Simulation summary

AcOH/Ru(10-10) (clean surface), coverage 1.09 per nm², intact by r2SCAN+rVV10 => shortest bond length between an O atom of the adsorbate and an Ru atom of the surface 2.06 Å, shortest bond length between an C atom of the adsorbate and an Ru atom of the surface 2.12 Å, largest adsorption-induced change in C-O bond length 0.113 Å, largest adsorption-induced change in C-H bond length 0.005 Å, largest adsorption-induced change in O-H bond length 0.004 Å